First-principles data

According to BLYP, CsInBr2 (R-3m) (+2.25% biaxial (0001) strain at constant perpendicular cell length) has an energy relative to the unstrained cell of 3.465 meV/atom and a mean in-plane stress, positive in tension of 0.497 GPa.

According to SevenNet-l3i5 (machine-learned potential), K2CdSnS4 (C2) (+1.6% uniaxial strain along [010]) has an energy relative to the unstrained cell of 0.232 meV/atom and a uniaxial stress, positive in tension of 0.159 GPa.

At the r2SCAN level, Pb2MgSnTe4 (R3m) (+1% biaxial strain parallel to (11-20)) shows an energy relative to the unstrained cell of 1.276 meV/atom and a mean in-plane stress, positive in tension of 0.565 GPa.

At the MACE-MPA-0 (machine-learned potential) level, HfRuCuSi2 (I-4m2) (+1.5% biaxial strain in the (001) plane) shows an energy relative to the unstrained cell of 4.230 meV/atom and a mean in-plane stress, positive in tension of 2.953 GPa.

According to r2SCAN, SrCaZnAs2 (Cmc2_1) (+1.6% biaxial (100) strain at constant perpendicular cell length) has an energy relative to the unstrained cell of 4.173 meV/atom and a mean in-plane stress, positive in tension of 1.612 GPa.

At the rigid-ion Morse (force field) level, Mg3ZnO4 (R-3m) (uniaxially strained by -1.5% along [0001], zero transverse strain) shows an energy relative to the unstrained cell of 2.151 meV/atom and a uniaxial stress, positive in tension of -4.909 GPa.

According to MACE-MPA-0 (machine-learned potential), Cs2CaCd2S4 (C2/m) (uniaxial strain ∥ [100]: -1.2%) has an energy relative to the unstrained cell of 0.507 meV/atom and a uniaxial stress, positive in tension of -0.453 GPa.

At the r2SCAN level, Rb2HfCl2I4 (C2/m) (uniaxially strained by +1% along [100], zero transverse strain) shows an energy relative to the unstrained cell of 0.279 meV/atom and a uniaxial stress, positive in tension of 0.226 GPa.

According to PBEsol, Rb2Zn2OSe2 (C2/m) (+2% uniaxial strain along [100]) has an energy relative to the unstrained cell of 2.359 meV/atom and a uniaxial stress, positive in tension of 1.601 GPa.

At the r2SCAN+rVV10+SOC level, Na3In2GaO6 (P-31m) (-1% uniaxial strain along [0001]) shows an energy relative to the unstrained cell of 0.856 meV/atom and a uniaxial stress, positive in tension of -2.344 GPa.

According to PET-OMat-S (machine-learned potential), V2Au (C2/m) (uniaxially strained by -2.4% along [001], zero transverse strain) has an energy relative to the unstrained cell of 5.348 meV/atom and a uniaxial stress, positive in tension of -5.020 GPa.

According to rigid-ion Morse (force field), SrSnO3 (Cmcm) (uniaxial strain ∥ [100]: -0.8%) has an energy relative to the unstrained cell of 0.727 meV/atom and a uniaxial stress, positive in tension of -2.193 GPa.

At the PET-OMat-S (machine-learned potential) level, LiSeSbS (Pm) (+1.5% shear deformation between [001] and [010]) shows an energy relative to the unstrained cell of 0.193 meV/atom and a shear stress of 0.160 GPa.

According to PBEsol+D3(BJ), ZnAsS3 (C2/m) (+1.5% biaxial strain parallel to (001)) has an energy relative to the unstrained cell of 3.703 meV/atom and a mean in-plane stress, positive in tension of 2.131 GPa.

At the rVV10 level, Ag2ZrCl6 (R-3) (+2% biaxial strain parallel to (0001)) shows an energy relative to the unstrained cell of 2.289 meV/atom and a mean in-plane stress, positive in tension of 0.687 GPa.

According to bond-order (force field), CdZnTe2 (Pmm2) (-1% biaxial strain parallel to (001)) has an energy relative to the unstrained cell of 0.844 meV/atom and a mean in-plane stress, positive in tension of -0.462 GPa.

According to LDA, Sc2SbAsO6 (R3m) (+1.6% biaxial strain parallel to (10-10)) has an energy relative to the unstrained cell of 3.006 meV/atom and a mean in-plane stress, positive in tension of 2.157 GPa.

At the BEEF-vdW level, CuAu-ordered CuInS2 (+3% biaxial (110) strain at constant perpendicular cell length) shows an energy relative to the unstrained cell of 14.32 meV/atom and a mean in-plane stress, positive in tension of 3.329 GPa.

According to PET-MAD-S 1.6 (machine-learned potential), GeSi3 (P-4m2) (uniaxial strain ∥ [100]: +0.8%) has an energy relative to the unstrained cell of 0.447 meV/atom and a uniaxial stress, positive in tension of 0.957 GPa.

According to PBEsol, Hg4SiGe3Te4 (P3m1) (-1.5% biaxial strain parallel to (0001)) (remark: doubtful) has an energy relative to the unstrained cell of 2.245 meV/atom.

At the r2SCAN level, Li3TaSe2Te2 (Cmm2) (uniaxial strain ∥ [010]: +0.75%) shows an energy relative to the unstrained cell of 0.073 meV/atom and a uniaxial stress, positive in tension of 0.093 GPa.

At the PBEsol level, InAlBP3 (Cm) (uniaxial strain ∥ [010]: -1.2%) shows an energy relative to the unstrained cell of 1.187 meV/atom and a uniaxial stress, positive in tension of -1.710 GPa.

According to r2SCAN+D3(BJ), HgZn4STe4 (R3m) (uniaxially strained by +1% along [1-100], zero transverse strain) has an energy relative to the unstrained cell of 0.713 meV/atom and a uniaxial stress, positive in tension of 0.820 GPa.

At the PET-MAD-S 1.6+D3(BJ) (machine-learned potential) level, Hg3ZnTe4 (Pm) (-2.4% uniaxial strain along [100]) shows an energy relative to the unstrained cell of 3.830 meV/atom and a uniaxial stress, positive in tension of -1.543 GPa.